Simulation summary

We ran HSE06+D3 on NaBO2 (sodium metaborate) (C2/c) and found that its calculated direct band gap is 6.837 eV.